DFT results

Formula & Space group & Case & Functional & Remark & Apparent carrier density from the size of the mean Hall coefficient at 295 K [×10²² cm⁻³] & Hall mobility at 295 K per nm of mean free path [cm²/(V s)] \\
\hline
Ca1 In1 Rh1 & Pnma, No. 62 & r2SCAN-optimized geometry with lattice parameters b < a < c & r2SCAN + Boltzmann transport with a constant mean free path & this method missed its lab check & 1.96 & 2.10 \\